[r2SCAN+rVV10] ScSnSbS5 [P6_3mc, no. 186]: D_calc = 3.89 g/cm3, signed distance to the hull of all other phases (positive above) = 209 meV per atom, cohesive energy = 4.01 eV/atom, D(EF) = 0.13 per eV per atom
[r2SCAN+rVV10] GeTaSe4 [Pm]: D_calc = 6.45 g/cm3, signed distance to the hull of all other phases (positive above) = 42 meV per atom, cohesive energy = 4.45 eV/atom, D(EF) = 0.14 per eV per atom
[r2SCAN+rVV10] Sn2Ge2Sb5 [P-3m1]: D_calc = 6.07 g/cm3, signed distance to the hull of all other phases (positive above) = 47 meV per atom, cohesive energy = 3.19 eV/atom, D(EF) = 0.13 per eV per atom
[DFT (r2SCAN)] CaMoFe [Cmcm]: D_calc = 4.53 g/cm3, signed distance to the hull of all other phases (positive above) = 149 meV per atom, cohesive energy = 3.98 eV/atom, D(EF) = 0.62 per eV per atom
[r2SCAN+rVV10] Al2O2(CO3) [P2_1/c, no. 14]: D_calc = 2.99 g/cm3, signed distance to the hull of all other phases (positive above) = 35 meV per atom, cohesive energy = 6.27 eV/atom
[r2SCAN+rVV10] Cu2CoSe3 [Cc, no. 9]: D_calc = 5.88 g/cm3, signed distance to the hull of all other phases (positive above) = 88 meV per atom, cohesive energy = 3.76 eV/atom, D(EF) = 0.69 per eV per atom
[DFT (r2SCAN)] Y2ScZrO5N [R3m, no. 160]: D_calc = 4.89 g/cm3, signed distance to the hull of all other phases (positive above) = 66 meV per atom, cohesive energy = 7.15 eV/atom
[r2SCAN+U] Fe3Mo2O9 [P2_1, no. 4]: D_calc = 4.92 g/cm3, signed distance to the hull of all other phases (positive above) = 111 meV per atom